Calculated properties

* Ge2Sb4S3Te5 (space group Pm), sheet, 1 layer: PW91 (remark: doubtful) IP 5.3 eV
* cubic PbF2 (111), 3.5 Å thick layer: LDA IP 7.3 eV
* wurtzite InN (space group P63mc), (10-10) surface, 15.3 Å film: r²SCAN IP 5.2 eV
* SnSiGe2 (11-20) (space group R3m), H-passivated thin film, t = 6.3 Å: PBE IP 4.7 eV